First-principles data

| Crystal | Space group | Theory | DFT-RPBE adsorption energy E_ad of molecularly adsorbed O2 [eV] |
|---|---|---|---|
| (100)-oriented cubic copper(I) arsenide surface | I-43d, no. 220 | RPBE | -0.78 |
| (0001)-oriented rhombohedral Co1 Cu1 Pt2 surface | R-3m, no. 166 | RPBE | -0.57 |